r2SCAN run on VTiBa2S6 (P-3m1, trigonal) finished: calculated direct band gap = 0.27 eV
r2SCAN run on CoGa2F9 (C2/m) finished: heat of formation = -2.61 eV/atom
r2SCAN run on Zn2Au9Sr (I41/amd, tetragonal) finished: ρ = 14.56 g/cm^3, decomposition energy (negative if stable) = 16 meV atom⁻¹, crystal binding energy relative to isolated atoms = 3.25 eV/atom, DOS at the Fermi level = 0.31 per eV per atom
r2SCAN run on AlBe3Nb2(11-22) surface (P63/mmc, hexagonal) finished: γ_surf = 2.61 J m-2